Calculated properties

MgMnCo3O8 (C2) by vdW-DF-C09 → largest on-site spin moment 2.562 Bohr magnetons
HfSn2SiO8 (I-4m2, no. 119), neutral Sn vacancy (8-fold site), simulation box of 48 atoms by DFT-PBEsol → total magnetic moment per cell 4 Bohr magnetons, largest on-site spin moment 0.355 Bohr magnetons
(010)-oriented HgSbTeI surface (Cm, no. 8), film 4.2 angstroms in thickness by DFT-HSE06 → computed Eg^dir 2.465 eV
(110)-oriented RhCo surface (P4/mmm, no. 123), film 9.2 angstroms in thickness by PBEsol+SOC → net spin moment 1.31 μB/atom
NiTl2PbO6 (C2), neutral Tl vacancy, 30-atom cell by DFT-PBEsol (remark: doubtful: the cell isn't fully relaxed) → electronic density of states near the Fermi level (within about 0.4 eV) 0.408 states/eV per atom, spin polarization near the Fermi level -65.67 %, total magnetic moment per cell 3.017 Bohr magnetons, largest on-site spin moment 0.641 Bohr magnetons
A15 Mo3Al (Pm-3n) by optB88-vdW → electronic density of states near the Fermi level (within about 0.4 eV) 0.445 states/eV per atom
modified-fluorite RuO2, Ca at the Ru position, 1-in-8 replacement by DFT-r2SCAN → electronic density of states near the Fermi level (within about 0.4 eV) 0.589 states/eV per atom
(100)-oriented Cd3Zn2S3Te2 surface (I-4m2, no. 119), film 6.3 angstroms in thickness by DFT-HSE06 → γ_surf 0.33 J/m^2